KBiSSe (space group R3m), (112̄0) slab, 4.2 Å thick film by HSE -> electron affinity (EA) 2.01 eV
Pb₄GeTe₅ (space group R3̄m), (112̄0) slab, 8.9 Å thick film by r²SCAN -> electron affinity (EA) 3.80 eV
InAsS₃, As-site Ti in a sheet, 1 of 4 replaced by r²SCAN (remark: doubtful) -> electron affinity (EA) 5.31 eV
K2S3 (space group Cmc21), (100) surface, 7.2 Å film by GGA-PBEsol -> electron affinity (EA) 3.07 eV